DFT results

freestanding (110)-oriented tetragonal ZrO2 (P42/nmc) thin film with a thickness of 8 cation layers, pristine surface, indexed using lattice parameters 3.6, 3.6 and 5.2 Å
functional: HSE06 on r2SCAN+rVV10 geometries
remark: not checked against measurements; it may have no barrier to the lower form; only metastable
surface energy γ (mean of both faces): 1.69 J m⁻²
ΔE_tot w.r.t. the bulk P21/c phase: 444.4 meV per cation
absolute electrostatic potential energy difference between the vacuum regions on either side of the slab: 0.01 eV

freestanding HfO2 membrane with (011) faces and 8 cation layers, derived from the polar oIII polymorph (Pca2_1), polar along c, F⁻ addition (positive face) paired with O-to-F exchange (negative face), 1 of each per cell, in-plane area 37 Å²
functional: r2SCAN+rVV10
remark: not checked against measurements
surface energy γ (mean of both faces, relative to the crystal and free HF and H2O at 0 K): 1.26 J m⁻²
energy with respect to the bulk monoclinic (P21/c) phase and isolated HF and H2O molecules at 0 K: 411.4 meV per cation
E(parent bulk) − E(monoclinic P21/c bulk): 44.8 meV per cation
electron potential energy in vacuum outside the positive polar surface minus that outside the negative one: 2.07 eV

freestanding Hf0.5Zr0.5O2 membrane with (001) faces and 12 cation layers, derived from the polar oIII polymorph (Pca2_1), polar direction c, Hf/Zr/Hf/Zr plane sequence, 1×2 slab cell, O²⁻ addition (positive face) and removal (negative face), 1 of each per 53 Å² cell
functional: r2SCAN+rVV10
remark: not checked against measurements
surface energy γ (mean of both faces): 2.22 J m⁻²
ΔE_tot w.r.t. the bulk P21/c phase: 344.3 meV per cation
E(parent bulk) − E(monoclinic P21/c bulk): 39.3 meV per cation
electron potential energy in vacuum outside the positive polar surface minus that outside the negative one: -0.20 eV